DFT results

monoclinic HfO2 (P21/c), Al on Hf's site next to interstitial Li; PBE0; binding energy (positive if they attract) (Al_Hf(0) + Li_i(+1) → Al_Hf–Li_i(+1)) 0.94 eV; binding energy (positive if they attract) (Al_Hf(-1) + Li_i(+1) → Al_Hf–Li_i(0)) 1.16 eV
wurtzite AlN (P6_3mc, no. 186), Ca on the Al site adjacent to Si on the Al site (Ca_Al–Si_Al); r²SCAN; binding energy (positive if they attract) (Ca_Al(+1) + Si_Al(+1) → Ca_Al–Si_Al(+2)) -0.08 eV; binding energy (positive if they attract) (Ca_Al(0) + Si_Al(+1) → Ca_Al–Si_Al(+1)) 0.35 eV; binding energy (positive if they attract) (Ca_Al(-1) + Si_Al(+1) → Ca_Al–Si_Al(0)) 0.69 eV
monoclinic O2Zr (P2_1/c, no. 14), Cl on the O site adjacent to a H interstitial defect (Cl_O–H_i); HSE; binding energy (positive if they attract) (Cl_O(+1) + H_i(+1) → Cl_O–H_i(+2)) 0.06 eV; binding energy (positive if they attract) (Cl_O(+1) + H_i(-1) → Cl_O–H_i(0)) 0.44 eV; binding energy (positive if they attract) (Cl_O(0) + H_i(-1) → Cl_O–H_i(-1)) 0.37 eV
low quartz (O2Si), As on the Si site adjacent to a native O interstitial (As_Si–O_i); r²SCAN; binding energy (positive if they attract) (As_Si(+1) + O_i(0) → As_Si–O_i(+1)) 0.12 eV; binding energy (positive if they attract) (As_Si(+1) + O_i(-1) → As_Si–O_i(0)) 1.97 eV; binding energy (positive if they attract) (As_Si(0) + O_i(-1) → As_Si–O_i(-1)) 3.30 eV
β-Ga2O3, C on the O site adjacent to a missing O atom (C_O–v_O); PBE0 (remark: the host may rearrange around C_O–v_O(+4); the host may rearrange around C_O(+2)); binding energy (positive if they attract) (C_O(+2) + v_O(+2) → C_O–v_O(+4)) -0.61 eV
ordered Hf0.5Zr0.5O2 (Pc, no. 7), Al on the Hf site adjacent to Y on the Hf site (Al_Hf–Y_Hf), an ordered alloy; HSE (remark: the host may rearrange around Al_Hf–Y_Hf(0)); binding energy (positive if they attract) (between neutral defects) 1.34 eV
wurtzite GaN (P63mc), Be on Ga's site next to Li on Ga's site; HSE; binding energy (positive if they attract) (Fermi level at mid-gap) -0.45 eV; binding energy (positive if they attract) (Fermi level at the conduction band's bottom) -0.91 eV